DFT results

Task: estimate the r2SCAN+rVV10 result for orthorhombic AlCa3Sb3 (#64).
Answer: enthalpy of formation -0.99 eV/atom

Task: estimate the r2SCAN+rVV10 result for rhombohedral AlO3H3 (#167).
Answer: enthalpy of formation -1.84 eV/atom
In experiments on Al2O3(H2O)3 (gibbsite/bayerite, P21/c), the formation enthalpy is -2586.7 kJ/mol (298.15 K).